{"formula": "bare monoclinic-phase HfO2 (-111) substrate", "case": "surface Hf atom (bonded to 6 O, and to N of the adsorbate; 1.1 Å below the adsorbate-free surface's top heavy atom) beside intact adsorbed SiMe3(NHSiMe3), adsorbate coverage of 0.76 per nm²", "xc": "r²SCAN ΔSCF on r²SCAN+rVV10 geometries", "remark": "its lab check passed, but had no case like this; its calibration, in a metal, may not carry over; at best metastable, as a reacted form is lower; less sure for a transition metal in a compound", "Hf 4f7/2 core-level binding energy (CLBE, from the surface's pre-adsorption vacuum level, aligned to one measured peak) [eV]": 21.73}